We ran RPBE on isolated Cu(ads) on biaxially strained Co(0001) (ε = −3%, compressive) and found that its d<sub>min</sub>(adatom–Co) at the lowest-energy adsorption site is 2.43 Å, its height h at the preferred adsorption site, above the top atom of the clean surface is 1.98 Å, its Bader charge at the lowest-energy site is 0.04 e, its unsigned Hirshfeld spin moment of the adatom in its ground-state adsorption site is 0.09 μ_B and its hcp−fcc hollow-site energy difference is -0.013 eV.